Calculated properties

benzotriazole adsorbed on hydroxylated α-Al2O3(0001), with 15.3 bridging OH per nm², molecularly adsorbed at 0.73 per nm²
functional: r²SCAN+rVV10
net Bader charge on the adsorbate: 0.00 e
vacuum level shift on adsorption: 0.35 eV